Simulation summary

PBEsol gives rhombohedral Au$_{2}$Bi$_{2}$InSb (11$\bar{2}$0) in #160 (9.4 Å thick film) a work function Φ of 4.30 eV. GFN1-xTB (tight binding) predicts that the neutral B$_{\mathrm{As}}$ defect in monoclinic AsB$_{3}$NP in #8 (24-site supercell) has a density of states N(E) averaged over approximately E$_{F}$ ± 0.4 eV of 0.130 states/eV per atom. PBEsol predicts that the neutral B$_{\mathrm{i}}$ defect in tetragonal GaLa$_{2}$Sb$_{4}$ in #115 (28-site supercell) has a density of states N(E) averaged over approximately E$_{F}$ ± 0.4 eV of 0.389 states/eV per atom. r2SCAN gives monoclinic CoLaN$_{3}$ (010) in #12 (6.0 Å thick film) a conduction band minimum below the vacuum level of 2.43 eV. PBEsol predicts that monoclinic As$_{2}$CaO$_{8}$V in #12 has a wavenumber of the lowest-lying optical phonon at the Brillouin zone centre (negative if imaginary) of 13.14 cm⁻¹. r2SCAN gives Sr3CaFePtO8 in Amm2 a magnetic moment of 0.30 μB per atom. vdW-DF-C09 predicts that tetragonal AgBSe$_{2}$ in #122 (remark: doubtful) has an orientationally averaged effective hole mass (harmonic average) of 0.665 m0. HSE06+D3(BJ) gives the Ga$_{\mathrm{Hg}}$ defect (site 1 of 2) in monoclinic Cl$_{6}$Hg$_{3}$Se$_{2}$Zr in #14 (Ga doping level: 16.7%) (remark: doubtful: a hybrid seldom loses a moment, so this one has probably kept a false state from its start) a calculated largest energy gap near the Fermi level of 2.505 eV, a calculated occupied-unoccupied gap of 0.000 eV, a total magnetic moment per cell of 0.000 μB and a highest spin magnetic moment among all atomic sites of 0.000 μB. When bulk RuSe2 (Pa-3) is measured, the band gap is 0.9 eV. PBEsol gives pyrite-type RuSe$_{2}$ (001) (12.0 Å thick film) a calculated band gap E$_{g}$ of 0.46 eV. r2SCAN gives hexagonal In$_{5}$Sr in #191 a calculated band gap E$_{g}$ of 0.00 eV. WC gives orthorhombic Al$_{2}$AuGaLa in #44 a density of states N(E) averaged over approximately E$_{F}$ ± 0.2 eV of 0.266 states/eV per atom. rev-vdW-DF2 predicts that monoclinic PSe$_{4}$Ti in #10 has a density of states N(E) averaged over approximately E$_{F}$ ± 0.4 eV of 0.387 states/eV per atom. SevenNet-l3i5 (machine-learned potential) predicts that orthorhombic AsO$_{8}$PSc$_{2}$ in #38 has an atomic volume of 12.8 A^3/atom. PBEsol predicts that the S$_{\mathrm{F}}$ defect in matlockite-type BaFI (1 out of 8) has a total magnetic moment per cell of 0.991 μB and a highest spin magnetic moment among all atomic sites of 0.309 μB. PET-OMat-S (machine-learned potential) predicts that Bi substituting for Ge (site 3 of 3) in SnGe3SeTe3 in Cm (1 in 18) has a substitution energy E$_{sub}$ of 0.12 eV. HISS gives the (11-20) surface of HfTiPd4Al2 in P-6m2 (8.4 Å film) a density of states N(E) averaged over approximately E$_{F}$ ± 0.2 eV of 0.429 states/eV per atom.